Calculated properties

the CH₃CH₂OH* → CH₃CHOH* + H* step on the (0001) facet of Ru precovered with 0.6 p-cymene per nm² (1.59 nm² cell, cymene: p-cymene) was studied in harmonic transition-state theory on r2SCAN+rVV10//rev-vdW-DF2 (remark: the same calculation in rev-vdW-DF2 missed its lab check on clean surfaces' barriers), where its log10(k1/s⁻¹), forward step, T = 200 °C equals 7.1, its log10(k1/s⁻¹), forward step, T = 300 °C equals 8.0, its log10(k1/s⁻¹), forward step, T = 400 °C equals 8.7 and its log10 kb (s⁻¹ per site, unit coverages) at 300 °C equals 5.7.
Within harmonic transition-state theory on rev-vdW-DF2, the reaction IrO(hfac)* → Ir(hfac)* + O* on Ir(100) (hfac: hexafluoroacetylacetonate) (remark: this method missed its lab check on barriers; the barrier may be far too high, as the path may not begin at the reactant's lowest pose) is found to have a log10(k1/s⁻¹), forward step, T = 200 °C of 4.9, a log10(k1/s⁻¹), forward step, T = 300 °C of 6.2, a log10(k1/s⁻¹), forward step, T = 400 °C of 7.2 and a log10 kb (s⁻¹ per site, unit coverages) at 300 °C of 6.0.